DFT results

Calculations on Hf₆Al₃CN₂ (space group C2/m) with r2SCAN yield an avg. distance from N to its 6 NNs of 2.245 Å and an avg. distance from C to its 6 NNs of 2.245 Å.
Calculations on Ti₆Al₃CN₂ (space group Cm) with r2SCAN yield an avg. distance from N to its 6 NNs of 2.076 Å and an avg. distance from C to its 6 NNs of 2.094 Å.